Simulation summary

compound  symmetry  case  method  remark  result
PtNiSi  F-43m, no. 216  P = 10 GPa  AM05  -  volume per atom 13.6 Å³ per atom
La2CuTiO6  Fm-3m, no. 225  -  PBEsol  -  lattice constant a 7.781 Å; crystal density 6.842 g/cc; mean nearest-neighbour distance 2.086 Å
NaLiTaNbO6  R3, no. 146  +1% strain along [1-100], no Poisson relaxation  PBE0@PBE  -  calculated band gap E_g 5.75 eV
PbSi7C8  P3m1, no. 156  P = 20 GPa  PET-OMat-S (machine-learned potential)  without LO-TO splitting  maximum zone-center phonon frequency (no LO-TO splitting) 982 cm⁻¹
Se  C2/m  at 2 GPa  PBE+D3  doubtful  near-Fermi-level density of states (DOS, window half-width ≈ 0.2 eV) 0.269 states/eV per atom
potassium sulfide (K2S)  Fm-3m, no. 225  -  vdW-DF-cx  -  calculated band gap E_g 2.48 eV
ordered InCl0.5Br0.5  P4/mmm, no. 123  -  PBEsol  doubtful  m_e* 0.17 mₑ
dicesium trisulfide (Cs2S3)  Cmc2_1, no. 36  +5.4% [010]/[001] shear strain  r2SCAN+rVV10  -  m_e* 0.65 mₑ